Calculated properties

## MgPtAl [P-62m]
r2SCAN results
Pt 5d electron count per atom (filled states): 9.3
barycentre of the filled part of the Pt 5d band referenced to the Fermi energy: -3.95 eV
Al 3p electron count per atom (filled states): 2.5
barycentre of the filled part of the Al 3p band referenced to the Fermi energy: -3.92 eV

## TiMoRh₆ [P4/mmm, tetragonal]
r2SCAN results
Ti 3d electron count per atom (filled states): 2.7
barycentre of the filled part of the Ti 3d band referenced to the Fermi energy: -2.59 eV
Mo 4d electron count per atom (filled states): 5.0
barycentre of the filled part of the Mo 4d band referenced to the Fermi energy: -3.39 eV
Rh 4d electron count per atom (filled states): 8.2
barycentre of the filled part of the Rh 4d band referenced to the Fermi energy: -3.13 eV

## CsCdAlF₆ [Imma, orthorhombic]
r2SCAN results
F 2p electron count per atom (filled states): 5.7
normalized first moment of the occupied F 2p projected density of states about the VBM: -2.18 eV

## KAuI₂Br [I4/mmm, tetragonal]
r2SCAN+rVV10 results
K 3p electron count per atom (filled states): 6.0
normalized first moment of the occupied K 3p projected density of states about the VBM: -13.91 eV
Au 5d electron count per atom (filled states): 9.5
normalized first moment of the occupied Au 5d projected density of states about the VBM: -3.82 eV
I 5p electron count per atom (filled states): 5.4
normalized first moment of the occupied I 5p projected density of states about the VBM: -2.12 eV

## Cs3Ag2PdCl9 [P-3m1]
r2SCAN+rVV10 results
Cs 5p electron count per atom (filled states): 6.0
barycentre of the filled part of the Cs 5p band referenced to the Fermi energy: -6.78 eV
Ag 4d electron count per atom (filled states): 9.7
barycentre of the filled part of the Ag 4d band referenced to the Fermi energy: -3.11 eV
Pd 4d electron count per atom (filled states): 8.5
barycentre of the filled part of the Pd 4d band referenced to the Fermi energy: -3.30 eV

## SrLaRhO₄ [I4mm, tetragonal]
r2SCAN results
O 2p electron count per atom (filled states): 5.0
barycentre of the filled part of the O 2p band referenced to the Fermi energy: -4.11 eV

## Y₃Cu₂B₂N₃ [I4/mmm, tetragonal]
r2SCAN results
Y 4d electron count per atom (filled states): 1.6
barycentre of the filled part of the Y 4d band referenced to the Fermi energy: -3.45 eV
Cu 3d electron count per atom (filled states): 9.6
barycentre of the filled part of the Cu 3d band referenced to the Fermi energy: -3.77 eV
B 2p electron count per atom (filled states): 2.4
barycentre of the filled part of the B 2p band referenced to the Fermi energy: -4.46 eV

## Pt₂BiTe [P-3m1, trigonal]
r2SCAN+rVV10 results
Pt 5d electron count per atom (filled states): 9.0
barycentre of the filled part of the Pt 5d band referenced to the Fermi energy: -3.29 eV
Bi 6s electron count per atom (filled states): 1.8
barycentre of the filled part of the Bi 6s band referenced to the Fermi energy: -11.21 eV
Bi 6p electron count per atom (filled states): 3.0
barycentre of the filled part of the Bi 6p band referenced to the Fermi energy: -3.99 eV

## C₁₆H₈N₄O₄ [P-1, triclinic]
r2SCAN+rVV10 results
N 2p electron count per atom (filled states): 3.4
normalized first moment of the occupied N 2p projected density of states about the VBM: -4.14 eV

## Ba₄(HF₂)(PF₆)₃F₄ [P-1, triclinic]
r2SCAN results
F 2p electron count per atom (filled states): 5.6
normalized first moment of the occupied F 2p projected density of states about the VBM: -3.11 eV

## ScIn3F6 [Fmmm]
r2SCAN results
F 2p electron count per atom (filled states): 5.6
normalized first moment of the occupied F 2p projected density of states about the VBM: -4.16 eV

## AcPdTeO₆ [P-31c, trigonal]
r2SCAN results
Pd 4d electron count per atom (filled states): 8.2
normalized first moment of the occupied Pd 4d projected density of states about the VBM: -3.44 eV
Ac 6d electron count per atom (filled states): 0.9
normalized first moment of the occupied Ac 6d projected density of states about the VBM: -4.40 eV
Ac 5f electron count per atom (filled states): 0.4
normalized first moment of the occupied Ac 5f projected density of states about the VBM: -3.73 eV

## NaZnSb [P4/nmm]
r2SCAN results
Zn 3d electron count per atom (filled states): 10
barycentre of the filled part of the Zn 3d band referenced to the Fermi energy: -7.64 eV
Sb 5s electron count per atom (filled states): 1.8
barycentre of the filled part of the Sb 5s band referenced to the Fermi energy: -9.33 eV
Sb 5p electron count per atom (filled states): 4.6
barycentre of the filled part of the Sb 5p band referenced to the Fermi energy: -2.51 eV

## RbKMnBr4 [P21/m]
r2SCAN+U+rVV10 results
Br 4p electron count per atom (filled states): 5.7
normalized first moment of the occupied Br 4p projected density of states about the VBM: -1.47 eV

## La₂Ag₂Sn [Immm, orthorhombic]
r2SCAN results
Sn 5s electron count per atom (filled states): 1.4
barycentre of the filled part of the Sn 5s band referenced to the Fermi energy: -7.52 eV
Sn 5p electron count per atom (filled states): 3.1
barycentre of the filled part of the Sn 5p band referenced to the Fermi energy: -2.21 eV

## Y₃Ge₂S [Immm, orthorhombic]
r2SCAN results
Y 4d electron count per atom (filled states): 2.0
barycentre of the filled part of the Y 4d band referenced to the Fermi energy: -2.23 eV
Ge 4s electron count per atom (filled states): 1.4
barycentre of the filled part of the Ge 4s band referenced to the Fermi energy: -7.68 eV
Ge 4p electron count per atom (filled states): 3.1
barycentre of the filled part of the Ge 4p band referenced to the Fermi energy: -1.26 eV

## Nb₃V₄Sn₂ [P-3m1, trigonal]
r2SCAN results
Sn 5p electron count per atom (filled states): 3.1
barycentre of the filled part of the Sn 5p band referenced to the Fermi energy: -3.77 eV

## NbV₃Sn₂C₂ [P3m1, trigonal]
r2SCAN results
Sn 5p electron count per atom (filled states): 2.8
barycentre of the filled part of the Sn 5p band referenced to the Fermi energy: -3.89 eV
C 2p electron count per atom (filled states): 3.3
barycentre of the filled part of the C 2p band referenced to the Fermi energy: -4.56 eV

## IrCuZn₄ [Cmcm, orthorhombic]
r2SCAN results
Ir 5d electron count per atom (filled states): 8.6
barycentre of the filled part of the Ir 5d band referenced to the Fermi energy: -2.78 eV
Cu 3d electron count per atom (filled states): 9.8
barycentre of the filled part of the Cu 3d band referenced to the Fermi energy: -3.37 eV
Zn 3d electron count per atom (filled states): 10
barycentre of the filled part of the Zn 3d band referenced to the Fermi energy: -7.83 eV

## ordered PdIn₀.₅Ga₀.₅ [P6₃/mmc, hexagonal]
r2SCAN results
Ga 4s electron count per atom (filled states): 1.2
barycentre of the filled part of the Ga 4s band referenced to the Fermi energy: -6.51 eV
Ga 4p electron count per atom (filled states): 1.9
barycentre of the filled part of the Ga 4p band referenced to the Fermi energy: -3.92 eV

## La4RuCu [C2/c]
r2SCAN results
La 5d electron count per atom (filled states): 2.3
barycentre of the filled part of the La 5d band referenced to the Fermi energy: -1.47 eV
La 4f electron count per atom (filled states): 0.2
barycentre of the filled part of the La 4f band referenced to the Fermi energy: -1.37 eV
Ru 4d electron count per atom (filled states): 7.3
barycentre of the filled part of the Ru 4d band referenced to the Fermi energy: -2.14 eV

## ScPd₂Au₈ [C2/m, monoclinic]
r2SCAN results
Sc 3d electron count per atom (filled states): 1.8
barycentre of the filled part of the Sc 3d band referenced to the Fermi energy: -3.24 eV
Pd 4d electron count per atom (filled states): 9.5
barycentre of the filled part of the Pd 4d band referenced to the Fermi energy: -2.17 eV
Au 5d electron count per atom (filled states): 9.7
barycentre of the filled part of the Au 5d band referenced to the Fermi energy: -4.53 eV

## YAgTe2 [C2]
r2SCAN+rVV10 results
Ag 4d electron count per atom (filled states): 9.9
normalized first moment of the occupied Ag 4d projected density of states about the VBM: -4.17 eV
Y 4d electron count per atom (filled states): 1.9
Te 5s electron count per atom (filled states): 1.7
normalized first moment of the occupied Te 5s projected density of states about the VBM: -11.09 eV
Te 5p electron count per atom (filled states): 4.7

## Sr₈PtBi₅ [I-4, tetragonal]
r2SCAN+rVV10 results
Pt 5d electron count per atom (filled states): 9.6
barycentre of the filled part of the Pt 5d band referenced to the Fermi energy: -1.84 eV
Bi 6s electron count per atom (filled states): 1.8
barycentre of the filled part of the Bi 6s band referenced to the Fermi energy: -9.72 eV
Bi 6p electron count per atom (filled states): 4.8
barycentre of the filled part of the Bi 6p band referenced to the Fermi energy: -1.09 eV

## C₇H₄N₃OTl [P-1, triclinic]
r2SCAN+rVV10 results
Tl 6s electron count per atom (filled states): 1.9
normalized first moment of the occupied Tl 6s projected density of states about the VBM: -3.46 eV
Tl 6p electron count per atom (filled states): 0.6
normalized first moment of the occupied Tl 6p projected density of states about the VBM: -3.69 eV
C 2p electron count per atom (filled states): 2.6
normalized first moment of the occupied C 2p projected density of states about the VBM: -5.60 eV

## SrVRuAs₂ [I-4m2, tetragonal]
r2SCAN results
As 4p electron count per atom (filled states): 4.0
barycentre of the filled part of the As 4p band referenced to the Fermi energy: -3.77 eV

## LaCuZnSi2 [I-4m2]
r2SCAN results
Zn 3d electron count per atom (filled states): 9.9
barycentre of the filled part of the Zn 3d band referenced to the Fermi energy: -8.25 eV
Si 3p electron count per atom (filled states): 3.3
barycentre of the filled part of the Si 3p band referenced to the Fermi energy: -3.63 eV

## Ag₄Au₄Te [I4/mmm, tetragonal]
r2SCAN results
Ag 4d electron count per atom (filled states): 9.9
barycentre of the filled part of the Ag 4d band referenced to the Fermi energy: -4.67 eV
Au 5d electron count per atom (filled states): 9.8
barycentre of the filled part of the Au 5d band referenced to the Fermi energy: -4.28 eV
Te 5s electron count per atom (filled states): 1.9
barycentre of the filled part of the Te 5s band referenced to the Fermi energy: -11.93 eV

## Ba₇Ca₅ [C2/m, monoclinic]
r2SCAN results
Ba 5p electron count per atom (filled states): 6.0
barycentre of the filled part of the Ba 5p band referenced to the Fermi energy: -14.63 eV

## IrPdSb₆ [C2/m, monoclinic]
r2SCAN+rVV10 results
Ir 5d electron count per atom (filled states): 8.1
barycentre of the filled part of the Ir 5d band referenced to the Fermi energy: -3.66 eV
Pd 4d electron count per atom (filled states): 9.2
barycentre of the filled part of the Pd 4d band referenced to the Fermi energy: -4.42 eV
Sb 5s electron count per atom (filled states): 1.7
barycentre of the filled part of the Sb 5s band referenced to the Fermi energy: -9.96 eV

## Ca2Mn12P7 [P-6]
r2SCAN results
Mn 3d electron count per atom (filled states): 5.8
barycentre of the filled part of the Mn 3d band referenced to the Fermi energy: -3.01 eV
P 3p electron count per atom (filled states): 4.2
barycentre of the filled part of the P 3p band referenced to the Fermi energy: -4.74 eV

## FePt₄CuGa₂ [P4/mmm, tetragonal]
r2SCAN results
Ga 4s electron count per atom (filled states): 1.2
barycentre of the filled part of the Ga 4s band referenced to the Fermi energy: -7.87 eV
Ga 4p electron count per atom (filled states): 2.4
barycentre of the filled part of the Ga 4p band referenced to the Fermi energy: -4.71 eV